Calculated properties

Pt(c-CCHCHCHCH)* → Pt* + c-CCHCHCHCH* on Pt(111)
functional: r²SCAN+rVV10//rev-vdW-DF2
remark: the same calculation in rev-vdW-DF2 missed its lab check; an adsorbate's ring lies on the surface, and has nearly left its metal; the saddle has no imaginary mode on a rigid slab
barrier height from the adsorbed reactant to the transition state: 0.98 eV

SiH₂/IrSi(011) (b < a < c setting, Si-terminated) with 15.3 Si/nm² preadsorbed, surface cell area 1.57 nm²
functional: rev-vdW-DF2
remark: the surface itself rearranges; the layer is metastable
shortest silicon-silicon bond from adsorbate to surface: 2.35 angstrom
d(Si–H) in the adsorbate: 1.50 angstrom